| Crystal | Symmetry | System | Method | Shear modulus (Hill average) [GPa] | Young's modulus (Hill average) [GPa] |
|---|---|---|---|---|---|
| SnSi2 | #74 | on the lattice of GeSi2 | PET-MAD-S 1.6 (machine-learned potential) | 38.69 | 105.6 |